Calculated properties

K$_2$SrF$_6$ [P$\bar{1}$, no. 2]
functional: r2SCAN shifted to the HSE06 gap
Abbe coefficient: 5.8

Rb$_2$PtBr$_2$F$_4$ [I4/mmm, no. 139]
functional: r2SCAN shifted to the HSE06 gap
Abbe coefficient: 14

C$_{13}$H$_{14}$N$_2$O$_3$ [P$\bar{1}$, no. 2]
functional: r2SCAN+rVV10 shifted to the HSE06 gap
Abbe coefficient: 9.2

CaPtF$_5$ [C2/c, no. 15]
functional: r2SCAN shifted to the HSE06 gap
Abbe coefficient: 4.7

CsF$_5$ [P6$_3$/mmc, no. 194]
functional: r2SCAN shifted to the HSE06 gap
Abbe coefficient: 19

Cr2(CN2)3 [R-3c]
functional: r2SCAN shifted to the HSE06 gap
Abbe coefficient: 8.3

C$_{16}$H$_8$BrClF$_3$NO [P$\bar{1}$, no. 2]
functional: r2SCAN+rVV10 shifted to the HSE06 gap
Abbe coefficient: 8.2

C$_{28}$H$_{14}$F$_{10}$N$_4$ [P$\bar{1}$, no. 2]
functional: r2SCAN+rVV10 shifted to the HSE06 gap
Abbe coefficient: 7.9

C$_{13}$H$_{11}$NO$_4$ [P$\bar{1}$, no. 2]
functional: r2SCAN+rVV10 shifted to the HSE06 gap
Abbe coefficient: 5.3

C$_{28}$H$_{10}$F$_{10}$ [P$\bar{1}$, no. 2]
functional: r2SCAN+rVV10 shifted to the HSE06 gap
Abbe coefficient: 9.3

C$_{12}$H$_{11}$BrO$_4$ [P$\bar{1}$, no. 2]
functional: r2SCAN+rVV10 shifted to the HSE06 gap
Abbe coefficient: 5.3

C$_{22}$H$_{30}$O$_4$S$_2$Si$_2$ [P$\bar{1}$, no. 2]
functional: r2SCAN+rVV10 shifted to the HSE06 gap
Abbe coefficient: 7.9

FrCl4F [C2/m]
functional: r2SCAN+rVV10 shifted to the HSE06 gap
Abbe coefficient: 19

Rb2PdF5 [P4/mmm]
functional: r2SCAN shifted to the HSE06 gap
Abbe coefficient: 3.6

monoclinic UH8C14O6 [No. 12]
functional: r2SCAN+rVV10 shifted to the HSE06 gap
Abbe coefficient: 10

C$_{15}$H$_{15}$F$_2$N$_3$O$_4$S [P$\bar{1}$, no. 2]
functional: r2SCAN+rVV10 shifted to the HSE06 gap
Abbe coefficient: 6.0

C$_{14}$H$_{10}$Br$_2$N$_2$ [P2$_1$/c, no. 14]
functional: r2SCAN+rVV10 shifted to the HSE06 gap
Abbe coefficient: 8.4

C13H8Br2ClNO [P-1]
functional: r2SCAN+rVV10 shifted to the HSE06 gap
Abbe coefficient: 5.5

C$_8$H$_8$OS$_2$ [P$\bar{1}$, no. 2]
functional: r2SCAN+rVV10 shifted to the HSE06 gap
Abbe coefficient: 4.5

CsKCl6 [P2/m]
functional: r2SCAN+rVV10 shifted to the HSE06 gap
Abbe coefficient: 15

BSF [Amm2, no. 38]
functional: r2SCAN+rVV10 shifted to the HSE06 gap
Abbe coefficient: 18